We ran DFT-r2SCAN on the N–O complex (N<sub>C</sub>–O<sub>C</sub>) in 4H-silicon carbide (space group P6<sub>3</sub>mc) (hexagonal–hexagonal C site pair, spin magnetic moment 1 μB at charge +2 and 0 μB at charge +1, in a higher-lying local minimum at charge +1) (remark: the pair isn't bound at some charges) and found that its configuration coordinate displacement ΔQ for the +2/+1 transition is 2.45 amu^½ Å and its maximum atomic displacement between charge states +2 and +1 is 0.26 angstrom.
We ran DD-r2SCAN on Na on Al's site in wurtzite AlN (space group P63mc) (net spin 1 μB at charge -1 and 0 μB at charge -2) and found that its configuration coordinate displacement ΔQ for the -1/-2 transition is 1.19 amu^½ Å and its maximum atomic displacement between charge states -1 and -2 is 0.13 angstrom.
When Re replacing Ti in rutile (titanium dioxide) (net spin moment: 3 μB for charge 0, 4 μB for charge -1) is calculated with DFT-HSE06 (remark: the spin is unsure; depends on the cell's size), the configuration coordinate displacement ΔQ for the 0/-1 transition is 1.82 amu^½ Å and the maximum atomic displacement between charge states 0 and -1 is 0.10 angstrom.
We ran HISS on Ga replacing Zr in monoclinic zirconia (space group P2<sub>1</sub>/c) (net spin moment: 3 μB for charge +2, 2 μB for charge +1) (remark: the same atoms are lower as another defect) and found that its configuration coordinate displacement ΔQ for the +2/+1 transition is 2.61 amu^½ Å and its maximum atomic displacement between charge states +2 and +1 is 0.14 angstrom.
We ran DFT-HSE06 on the C–Sn complex (C<sub>O</sub>–Sn<sub>Hf</sub>) in m-hafnium oxide (oxygen site having 4 hafnium neighbours, mean distance 2.20 Å, excess of spin-up over spin-down worth 1 μB at charge -1 and 0 μB at charge -2) (remark: one charge is never the lowest (negative U)) and found that its configuration coordinate displacement ΔQ for the -1/-2 transition is 2.43 amu^½ Å and its maximum atomic displacement between charge states -1 and -2 is 0.10 angstrom.
When As on Si's site next to C on O's site in α-quartz SiO2 (space group P3221) (net spin 1 μB at charge +2 and 0 μB at charge +1) is calculated with DD-r2SCAN (remark: it has rearranged away from the named sites; the same atoms are lower as another defect), the configuration coordinate displacement ΔQ for the +2/+1 transition is 3.02 amu^½ Å and the maximum atomic displacement between charge states +2 and +1 is 0.21 angstrom.
When B on Si's site next to Pt on Si's site in diamond cubic Si (space group Fd-3m) (net spin 0 μB at charge +1 and 1 μB at charge 0) is calculated with DFT-HSE06, the configuration coordinate displacement ΔQ for the +1/0 transition is 1.32 amu^½ Å and the maximum atomic displacement between charge states +1 and 0 is 0.07 angstrom.
When the C–vacancy complex (C<sub>O</sub>–Va<sub>O</sub>) in α-alumina (space group R-3c) (net spin moment: 1 μB for charge +3, 0 μB for charge +2) is calculated with HISS (remark: it has rearranged away from the named sites; one charge is never the lowest (negative U)), the configuration coordinate displacement ΔQ for the +3/+2 transition is 1.70 amu^½ Å and the maximum atomic displacement between charge states +3 and +2 is 0.20 angstrom.
We ran DD-r2SCAN on the Li–Sc complex (Li<sub>Ga</sub>–Sc<sub>Ga</sub>) in gallium nitride (net spin moment: 2 μB for charge 0, 1 μB for charge -1) (remark: the spin is unsure) and found that its configuration coordinate displacement ΔQ for the 0/-1 transition is 1.79 amu^½ Å and its maximum atomic displacement between charge states 0 and -1 is 0.17 angstrom.